Compound; Symmetry; Theory; Remark; Net magnetic moment [μB per atom]
Ni2ZnB; C2/m; r²SCAN; -; 0.00
rhombohedral Y2Ta3C5; R-3m, #166; GGA-PBE; -; 0.00
triclinic Fe3ScO6; P-1, #2; r²SCAN+U; -; 0.00
trigonal CdHfN2; P3m1, #156; r²SCAN; -; 0.00
NaSc2Ti2O4; P-3m1; r²SCAN; -; 0.00
Ba2In2O5; Ima2; r²SCAN; -; 0.00
NaCoAs; P4/nmm; r²SCAN; the magnetic order is undecided; 0.00
cubic Ta3Te; Pm-3n, #223; GGA-PBE; -; 0.00
hexagonal Hf4SnB4S; P-6m2, #187; r²SCAN; -; 0.00
tetragonal Hf5AlSn2; I4/mcm, #140; r²SCAN; -; 0.00
tetragonal Ag2Be3Te4; P-4m2, #115; r²SCAN+rVV10; -; 0.00
NaGdTiGeO6; P21; r²SCAN+U; -; 0.00
tetragonal PbSe; I4_1/a, #88; r²SCAN+rVV10; -; 0.00
AlSCl; P3m1; rev-vdW-DF2; -; 0.00
Fe2VF6; P42/mnm; r²SCAN; -; 0.00
orthorhombic Pb2HgCrO6; Cmc2_1, #36; r²SCAN; -; 0.00
orthorhombic HgCoO2; Fdd2, #43; r²SCAN+U; -; 0.00
tetragonal Mn2CuAlSi3; I4mm, #107; r²SCAN; -; 0.00
trigonal Na3Nb3O6(BO3)2; P31m, #157; r²SCAN; -; 0.00
tetragonal Ba3Mg6Pt2Cu4; I4/mmm, #139; r²SCAN; -; 0.00
LuTaO4; I41/a; r²SCANh; -; 0.00
tetragonal Ba2CuZrO5; P4/mmm, #123; GGA-PBEsol; the magnetic order is undecided; 0.11
Sr3Fe2TeO9; P-3c1; HSE; -; 0.00
rhombohedral Cs2Pb2O3; R-3m, #166; r²SCAN+rVV10; -; 0.00